[r2SCAN meta-GGA] an O vacancy holding one H in amorphous In-Ga oxide (In:Ga = 1:2), charge -1, with H bonded to Ga at 1.57 Å, In at 2.18 Å, and 2.73 Å from the nearest O (remark: a learned potential made the glass; this method's wavenumbers just missed their lab check): highest harmonic wavenumber of H = 1852 cm-1, Bader charge of H = -0.43 e
[RPBE] Co (P6_3/mmc, #194), Ti substituting for Co at the basal ⟨a⟩ edge dislocation, b = 1/3⟨11-20⟩, line direction ⟨1-100⟩, slip plane (0001), one defect per 8.7 Å of dislocation line (remark: the same calculation in r2SCAN missed its lab check in other metals): binding energy to the dislocation (positive if they attract) = 0.36 eV